First-principles data

Ga1 In1 O4 Zn1 (R3m), Na at an interstitial site, best-case growth conditions for incorporation, μ_Na = -1.35 eV with the elemental standard state as zero by r²SCAN with HSE06 band edges + a hydrogenic model with r²SCAN's band mass (remark: a lower state may be missing; not checked against measurements) => defect formation energy at the valence band maximum (q = 0) 1.95 eV
gas-phase reaction Ca(dmp)2 → Ca(dmp) + dmp, dmp: 3-dimethylaminopropyl by PBE0-D3(BJ) (remark: not checked against measurements) => bond dissociation enthalpy at 298 K 261.0 kJ/mol, entropy of reaction, ΔS_rxn (T = 298 K, P = 1 bar) 204 J/(mol K)
Mo(CH2CHCH2)(CO)* dissociation into Mo(CH2CHCH2)* and CO* on Mo(111) by rev-vdW-DF2 (remark: this method missed its lab check; the saddle has no imaginary mode on a rigid slab) => transition-state energy relative to the adsorbed reactant 0.06 eV
bare Cu(111), reaction Ta(NMe2)5 → Ta(NMe2)4* + NMe2* (Ta(NMe2)5 = pentakis(dimethylamido)tantalum) at a full inhibitor layer of butanethiol (bound by BuSH → C4H9S* + ½ H2; 6.1 per nm²), 1.48 nm² cell by optB88-vdW//r²SCAN+rVV10 (remark: not checked against measurements; a product has no bond to the surface, and might desorb; a surface atom is drawn up, over an unknown barrier) => ΔE, separated reactants → adsorbed products 1.80 eV